DFT results

formula & case & functional & remark & result \\
\hline
an O vacancy with added H near the interface of amorphous HfO2 on amorphous Al2O3 & 5.0 Å into the amorphous Al2O3 from interface 1 & HISS & one site in one model; a metastable level in HSE06; the glass itself may hold the carrier; the passivant doesn't stay bonded at the defect; the same calculation in HSE06 missed its lab check & E$_t$ − E$_v$ (+2/+1), a-HfO$_2$ 0.86 eV \\
an O vacancy with added 2 F near the interface of amorphous HfO2 on amorphous SiO2 & 2.7 Å into the amorphous HfO2 from interface 1 & HSE06 & one site in one model; one charge is only metastable; the glass itself may hold the carrier; includes a wider rearrangement of the stack; this method missed its lab check & E$_t$ − E$_v$ (+1/0), a-HfO$_2$ -0.18 eV \\